r2SCAN predicts that O at an interstitial site in amorphous In-Ga-Zn oxide (In:Ga:Zn = 1:2:1 at. ratio) (charge -2, as an oxide ion, with O bonded to Ga at 1.92 Å, Ga at 2.00 Å, In at 2.11 Å, In at 2.18 Å) (remark: a learned potential made the glass) has a maximum harmonic wavenumber ν̃_max of the defect atoms, host held fixed of 596 cm⁻¹ and an AIM charge q(O) of that atom of -1.31 e.